Simulation summary

Task: estimate the HSE06 hybrid DFT result for a Sb-for-N substitution ($\mathrm{Sb_{N}}$) in gallium nitride (GaN) (charge +1, spin 1/2, about C1 symmetry, nucleus: N with 4 Ga at 1.91 to 1.98 Å, 3.26 Å from the atom with the most spin).
Answer: isotropic hyperfine parameter A$_{iso}$ of ¹⁴N 11.1 MHz, dipolar hyperfine coupling T of ¹⁴N (A∥ = A$_{iso}$ + 2T) 4.65 MHz, C$_{Q}$(¹⁴N) 0.54 MHz, electric field gradient asymmetry parameter 0.40, site spin magnetisation (Voronoi-cell integration) 0.088 electrons and s-orbital spin population in the atom's PAW sphere 0.005 electrons

Task: estimate the r²SCAN on HSE06 geometries result for Si on N's site in β-Si3N4 (P63/m) (charge +2, spin 1/2, on the N site with 3 Si at a mean 1.73 Å, about C1 symmetry, nucleus: N with 3 Si at 1.68 to 1.75 Å, 3.03 Å from the atom with the most spin) (remark: in a test radical the isotropic part was over 25% off the all-electron value).
Answer: isotropic hyperfine parameter A$_{iso}$ of ¹⁴N 19.1 MHz and dipolar hyperfine coupling T of ¹⁴N (A∥ = A$_{iso}$ + 2T) 5.24 MHz